First-principles data

r²SCAN run on Er2Al3N5 (Pmn21) finished: ΔE_f = -1.63 eV/atom
r²SCAN run on Zr2Nb4Fe7 (R-3m) finished: ΔE_f = -0.09 eV/atom